DFT results

- Ti$_{3}$NbTa$_{2}$C$_{3}$ in No. 156: HSE near-Fermi-level density of states (DOS, window half-width ≈ 0.2 eV) 0.787 states/eV per atom
- ZrW$_{2}$HfSi$_{4}$ in No. 6: DFT-LDA near-Fermi-level density of states (DOS, window half-width ≈ 0.2 eV) 0.280 states/eV per atom
- AlIn$_{2}$Zr$_{3}$ in No. 123: r2SCAN+SOC near-Fermi-level density of states (DOS, window half-width ≈ 0.2 eV) 0.638 states/eV per atom
- IrNiRu$_{2}$Sr$_{2}$As$_{4}$ in No. 21, -3.6% biaxial strain in the (010) plane: r2SCAN+SOC near-Fermi-level density of states (DOS, window half-width ≈ 0.2 eV) 0.445 states/eV per atom, strain energy 26.70 meV/atom, ⟨σ$_{∥}$⟩ (tension positive) -6.373 GPa
- AlSnY$_{2}$C in No. 123: WC near-Fermi-level density of states (DOS, window half-width ≈ 0.2 eV) 0.504 states/eV per atom
- Ti$_{3}$O in No. 167, on the lattice of Zr3O: r2SCAN+SOC near-Fermi-level density of states (DOS, window half-width ≈ 0.2 eV) 0.765 states/eV per atom
- SnMg$_{4}$Sb in No. 123: DFT-LDA (remark: doubtful) near-Fermi-level density of states (DOS, window half-width ≈ 0.2 eV) 0.370 states/eV per atom
- In$_{3}$AlAs$_{2}$Bi$_{2}$ in No. 42: DFT-LDA near-Fermi-level density of states (DOS, window half-width ≈ 0.2 eV) 0.026 states/eV per atom
- Mo$_{5}$W$_{2}$Zr in No. 139: GGA-PBEsol near-Fermi-level density of states (DOS, window half-width ≈ 0.2 eV) 0.532 states/eV per atom, G$_{VRH}$ 111.0 GPa, E$_{Hill}$ 291.2 GPa, C$_{11}$ 396.8 GPa, C$_{12}$ 222.3 GPa, C$_{13}$ 158.1 GPa
- Al$_{7}$AgY$_{2}$ in No. 115: WC near-Fermi-level density of states (DOS, window half-width ≈ 0.2 eV) 0.385 states/eV per atom
- AlTa$_{8}$ in No. 139, +0.5% biaxial strain in the (001) plane: GGA-PBEsol near-Fermi-level density of states (DOS, window half-width ≈ 0.2 eV) 1.058 states/eV per atom, strain energy 0.595 meV/atom, ⟨σ$_{∥}$⟩ (tension positive) 0.936 GPa
- Cr3N in P6322, -3% biaxial strain in the (0001) plane: r²SCAN near-Fermi-level density of states (DOS, window half-width ≈ 0.2 eV) 0.850 states/eV per atom, strain energy 29.30 meV/atom, ⟨σ$_{∥}$⟩ (tension positive) -16.38 GPa
- Ag$_{2}$CaSi$_{2}$ in No. 139: DFT-LDA near-Fermi-level density of states (DOS, window half-width ≈ 0.2 eV) 0.265 states/eV per atom
- Al$_{3}$CuRu$_{2}$ in No. 156: GGA-PBEsol near-Fermi-level density of states (DOS, window half-width ≈ 0.2 eV) 0.561 states/eV per atom, G$_{VRH}$ 85.57 GPa, E$_{Hill}$ 218.7 GPa, C$_{11}$ 279.6 GPa, C$_{12}$ 117.3 GPa, C$_{13}$ 83.87 GPa
- Nb$_{2}$ZrSe$_{4}$Te$_{2}$ in No. 156: HISS near-Fermi-level density of states (DOS, window half-width ≈ 0.2 eV) 0.491 states/eV per atom
- GaIr$_{3}$YGd in No. 160, at 8 GPa: GGA-PBEsol near-Fermi-level density of states (DOS, window half-width ≈ 0.2 eV) 0.546 states/eV per atom, spin polarization near E$_{F}$ 0.40 %, largest single-site spin moment (m$_{max}$) 6.963 μB
- Ag3Co in I4/mmm: r²SCAN (remark: not the ground state) near-Fermi-level density of states (DOS, window half-width ≈ 0.2 eV) 0.322 states/eV per atom, Fermi-surface average of v$_{F}$ 9.804 10⁵ m/s, spin polarization near E$_{F}$ -16.52 %, largest single-site spin moment (m$_{max}$) 2.036 μB
- PtCoSi$_{4}$ in No. 166: HSEsol+SOC near-Fermi-level density of states (DOS, window half-width ≈ 0.2 eV) 0.146 states/eV per atom
- SnAuBa in No. 194, -0.75% biaxial strain in the (11-20) plane: HSEsol near-Fermi-level density of states (DOS, window half-width ≈ 0.2 eV) 0.857 states/eV per atom, strain energy 0.169 meV/atom, ⟨σ$_{∥}$⟩ (tension positive) -0.180 GPa
- NiRu$_{2}$Mo in No. 187: GGA-PBEsol near-Fermi-level density of states (DOS, window half-width ≈ 0.2 eV) 1.317 states/eV per atom, Fermi-surface average of v$_{F}$ 3.079 10⁵ m/s, G$_{VRH}$ 120.5 GPa, E$_{Hill}$ 316.8 GPa, C$_{11}$ 442.4 GPa, C$_{12}$ 210.4 GPa
- RuWV$_{4}$ in No. 65, -3% biaxial strain in the (001) plane: r²SCAN near-Fermi-level density of states (DOS, window half-width ≈ 0.2 eV) 0.480 states/eV per atom, strain energy 32.73 meV/atom, ⟨σ$_{∥}$⟩ (tension positive) -13.58 GPa
- Ba4Hg in I4/m: r²SCAN near-Fermi-level density of states (DOS, window half-width ≈ 0.2 eV) 1.113 states/eV per atom
- SnLaAl in No. 194: HSE (remark: doubtful) near-Fermi-level density of states (DOS, window half-width ≈ 0.2 eV) 0.141 states/eV per atom
- Mo$_{2}$W$_{2}$TiC$_{5}$ in No. 156: GGA-PBEsol near-Fermi-level density of states (DOS, window half-width ≈ 0.2 eV) 0.357 states/eV per atom, spin polarization near E$_{F}$ 16.34 %, G$_{VRH}$ 203.7 GPa, E$_{Hill}$ 511.7 GPa, C$_{11}$ 618.2 GPa, C$_{12}$ 210.3 GPa